{"formula": "VRh₃(100) [Pm-3m] on top of SrTiO₃(100) [Pm-3m]", "xc": "r2SCAN+rVV10 with HSE06 band edges", "remark": "this method failed a lab check: a barrier's change between two metals on one substrate", "E_c − E_F at the interface [eV]": 0.353, "E_F − E_v at the interface [eV]": 2.98}
{"formula": "Rh(111) on MgAl2O4(001) (spinel structure)", "xc": "r2SCAN+rVV10 with HSE06 band edges", "E_c − E_F at the interface [eV]": 3.49}